Calculated properties

Compound; Space group; measured; Theory; Result
orthorhombic F5K2Ni; Pnma; -; r²SCAN+U; "crystallographic density Dx 3.41 g/cm^3; energy relative to competing phases 15 meV atom⁻¹"
NdZn4Ge; P-6m2; -; DFT (r2SCAN); "crystallographic density Dx 7.37 g/cm^3; DOS at EF 0.431 per eV per atom"
orthorhombic CrFKO4Zn; Pna2_1; -; DFT (r2SCAN); "crystallographic density Dx 3.24 g/cm^3; energy relative to competing phases -2 meV atom⁻¹; cohesion energy 4.36 eV atom⁻¹"
glaserite-type K3Mo2NaO8; P-3m1; -; r²SCAN+rVV10; "crystallographic density Dx 3.32 g/cm^3; energy relative to competing phases 5 meV atom⁻¹; cohesion energy 5.05 eV atom⁻¹"
Y2BiSbTe2; P4/nmm; -; r²SCAN+rVV10; "crystallographic density Dx 7.35 g/cm^3; energy relative to competing phases 9 meV atom⁻¹; cohesion energy 4.43 eV atom⁻¹; DOS at EF 0.18 per eV per atom"
LiScTi2O6; Pmc21; -; DFT (r2SCAN); "crystallographic density Dx 3.99 g/cm^3; energy relative to competing phases -7 meV atom⁻¹; cohesion energy 6.53 eV atom⁻¹"
cubic AlIS; P2_13; -; DFT (r2SCAN); "crystallographic density Dx 3.15 g/cm^3; energy relative to competing phases 69 meV atom⁻¹; cohesion energy 3.59 eV atom⁻¹"
cubic InNb7; Im-3m; -; r²SCAN+rVV10; "crystallographic density Dx 8.71 g/cm^3; cohesion energy 6.27 eV atom⁻¹; DOS at EF 1.053 per eV per atom"
hexagonal Al2Ba3Pt4; P-62m; -; vdW-DF3-opt2; "crystallographic density Dx 8.84 g/cm^3; energy relative to competing phases 98 meV atom⁻¹; DOS at EF 0.41 per eV per atom"
CaB2C16; C2/m; -; DFT (r2SCAN); "crystallographic density Dx 1.94 g/cm^3; energy relative to competing phases 53 meV atom⁻¹; cohesion energy 7.24 eV atom⁻¹; DOS at EF 0.00 per eV per atom"
Sm2GeO5; C2/c; -; DFT (r2SCAN); "crystallographic density Dx 6.34 g/cm^3; energy relative to competing phases 6 meV atom⁻¹"
AgNiCoO4; Pbcm; -; DFT (r2SCAN); "crystallographic density Dx 5.82 g/cm^3; energy relative to competing phases -13 meV atom⁻¹; cohesion energy 4.34 eV atom⁻¹"
hexagonal S2Se2VW; P-6m2; -; r²SCAN+rVV10; "crystallographic density Dx 6.60 g/cm^3; energy relative to competing phases 63 meV atom⁻¹; cohesion energy 4.97 eV atom⁻¹; DOS at EF 0.25 per eV per atom"
monoclinic NiO2Rb; C2/m; -; r²SCAN+U; "crystallographic density Dx 3.77 g/cm^3; energy relative to competing phases 2 meV atom⁻¹"
Bi2O3; C2/c; "Bi2O3 (P21/c): cohesive energy 3.61 eV per atom (heats of formation); Bi2O3 (bismite, P21/c): density 9 g/cm³"; r²SCAN+rVV10; "crystallographic density Dx 8.97 g/cm^3; energy relative to competing phases 24 meV atom⁻¹; cohesion energy 4.05 eV atom⁻¹"
orthorhombic B6Dy2Fe; Pmma; -; DFT (r2SCAN); "crystallographic density Dx 8.00 g/cm^3; energy relative to competing phases 34 meV atom⁻¹; DOS at EF 0.06 per eV per atom"
triclinic Be2Cl2CsI4Li; P1; -; r²SCAN+rVV10; "crystallographic density Dx 3.84 g/cm^3; cohesion energy 3.19 eV atom⁻¹"
trigonal C3Cl2Nb2Zr2; P-3m1; -; r²SCAN+rVV10; "crystallographic density Dx 5.93 g/cm^3; energy relative to competing phases 61 meV atom⁻¹; cohesion energy 6.90 eV atom⁻¹; DOS at EF 0.35 per eV per atom"
monoclinic Os4Se5Te3; Pm; -; r²SCAN+rVV10; "crystallographic density Dx 10.58 g/cm^3; energy relative to competing phases 46 meV atom⁻¹; cohesion energy 4.81 eV atom⁻¹"
monoclinic Hf2In6Li6Ni8Pb2TiZr5; Cm; -; hybrid DFT (HSE06); "crystallographic density Dx 7.77 g/cm^3; energy relative to competing phases 146 meV atom⁻¹"
tetragonal Pd2SrZn2; I4/mmm; -; DFT (r2SCAN); "crystallographic density Dx 7.19 g/cm^3; energy relative to competing phases 50 meV atom⁻¹; cohesion energy 3.15 eV atom⁻¹; DOS at EF 0.31 per eV per atom"
HfSnO3; R3m; -; r²SCAN+rVV10; "crystallographic density Dx 8.07 g/cm^3; energy relative to competing phases 149 meV atom⁻¹; cohesion energy 6.50 eV atom⁻¹"
monoclinic Se3SiTi; C2/m; -; r²SCAN+rVV10; "crystallographic density Dx 4.53 g/cm^3; cohesion energy 4.46 eV atom⁻¹"
hexagonal Ga9In3O17; P6_3/mmc; -; r²SCAN+rVV10; "crystallographic density Dx 5.71 g/cm^3; energy relative to competing phases 73 meV atom⁻¹; cohesion energy 4.86 eV atom⁻¹"